Calculated properties

Zn₂SnO₄ (zinc orthostannate) (P4₁22), NM calculation by r2SCAN meta-GGA → volume per atom 11.6 Å3/atom
Sc₃N₂ (R3̄m) by rev-vdW-DF2 → volume per atom 14.1 Å3/atom
Mg8TeS7 (F-43m) by r2SCAN meta-GGA → volume per atom 23.9 Å3/atom
CsBaZn[B(OH)₄]F₄ (I4̄) by r2SCAN meta-GGA → volume per atom 13.8 Å3/atom
Ta₂NiRu (Fm3̄m) by r2SCAN meta-GGA → volume per atom 15.1 Å3/atom
WTe₃O₁₂ (R3̄c) by r²SCAN+rVV10 → volume per atom 11.6 Å3/atom
TaRu2Zn (Fm-3m) by r2SCAN meta-GGA → volume per atom 14.5 Å3/atom
Zn₂MnO₃ (Cmc2₁) by r2SCAN meta-GGA → volume per atom 12.2 Å3/atom
AlTe₂Br₄ (I4/mmm) by r²SCAN+rVV10 → volume per atom 36.5 Å3/atom
ZrGe₃ (Cmcm) by r2SCAN meta-GGA → volume per atom 18.4 Å3/atom
Y₃CuGeS₇ (P6₃) by r2SCAN meta-GGA → volume per atom 20.5 Å3/atom
CuBeAlSi₂S₇ (P6₁) by r2SCAN meta-GGA → volume per atom 21.4 Å3/atom